Crystal  Case  Method  Quadrupole coupling eQVzz/h of ¹¹⁵In [MHz]  Field-gradient asymmetry η  Net spin on the atom (in its Voronoi cell) [electrons]  Net s spin on the atom (in its PAW sphere) [electrons]  Net p spin on the atom (in its PAW sphere) [electrons]  Net d spin on the atom (in its PAW sphere) [electrons]
bixbyite In2O3  Zn_In-H_i, charge +1, spin 1/2, on the In site with 6 O at a mean 2.19 Å, about C1 symmetry, nucleus: In with 6 O at 2.14 to 2.21 Å, 2.16 Å from the atom with the most spin  hybrid DFT (HSE06)  -85.9  0.25  -0.009  -0.005  -0.007  -0.001